Computed values

monoclinic Hf2ZrGeO8 (P2/m) by DFT (r2SCAN) => direction-averaged hole mass m_h (harmonic mean) 1.897 mₑ